HfNi2Pt (P4/mmm, tetragonal) by DFT-r2SCAN => V_zz(Pt) -12.3 ×10²¹ V/m², Pt-site field-gradient asymmetry parameter 0.00
HgCd3As2Br2 (Pmma, orthorhombic) by r²SCAN+rVV10 => V_zz(Hg) -79.6 ×10²¹ V/m², Hg-site field-gradient asymmetry parameter 0.03, magnitude of e²qQ/h at the Hg site 745 MHz, highest NQR transition frequency for Hg 373 MHz
NaCu3F8 (C2/m, monoclinic) by DFT-r2SCAN => V_zz(Na) -0.84 ×10²¹ V/m², Na-site field-gradient asymmetry parameter 0.80, magnitude of e²qQ/h at the Na site 2.10 MHz, highest NQR transition frequency for Na 1.16 MHz
La2Ir4AuSb3 (P-4m2) by DFT-r2SCAN => V_zz(Au) 2.34 ×10²¹ V/m², Au-site field-gradient asymmetry parameter 0.00
AgAuSe (P21) by r²SCAN+rVV10 => V_zz(Au) -28.4 ×10²¹ V/m², Au-site field-gradient asymmetry parameter 0.58, magnitude of e²qQ/h at the Au site 376 MHz, highest NQR transition frequency for Au 198 MHz
Mg3NiIr2 (Cmmm, orthorhombic) by DFT-r2SCAN => V_zz(Ir) -3.98 ×10²¹ V/m², Ir-site field-gradient asymmetry parameter 0.17
Y4AuS3 (Cmmm, orthorhombic) by DFT-r2SCAN => V_zz(Au) 23.6 ×10²¹ V/m², Au-site field-gradient asymmetry parameter 0.54, magnitude of e²qQ/h at the Au site 312 MHz, highest NQR transition frequency for Au 163 MHz
Zr4FePt (I422) by DFT-r2SCAN => V_zz(Pt) -9.53 ×10²¹ V/m², Pt-site field-gradient asymmetry parameter 0.00